amorphous InGaZnO4 (cooled at 270 K/ps), In atom (with a share of the trapped electrons; neighbours O at 2.15, 2.25, 2.31 and 2.47 Å; nearest metal In at 3.02 Å; 2.59 Å from the defect) at interstitial H (charge -1; as a hydroxyl; nearest metals Zn at 2.3 Å, In at 2.5 Å, In at 2.6 Å, In at 2.7 Å and In at 2.9 Å); r2SCAN (remark: a learned potential made the glass; metals trap two of the electrons, and in HSE06 such forms are almost never as stable as charge +1); gain of s electrons in the atom's sphere (relative to the same atom without the defect) 0.19
α-cristobalite SiO<sub>2</sub> (101) with silanol number α<sub>OH</sub> = 4.9 nm⁻² (single silanols), Cl atom (in Cl3GeH2HfO3; bonded to Hf; accepting an H bond from O; one of 3 alike) of the adsorbed product of the step Ge-O-H* + HfCl4 → Ge-O-HfCl3* + HCl (earlier: GeCl4 binds at O-H and loses Cl as HCl, then H2O replaces the grafted group's Cl with OH, releasing HCl (three times)), θ = 0.61 nm⁻²; HSE06 ΔSCF on r2SCAN+rVV10 geometries (remark: not checked against measurements; the product may have lower forms); core-level Cl 2p3/2 binding-energy shift (relative to Cl bonded to Hf in gaseous HfCl4) -1.58 eV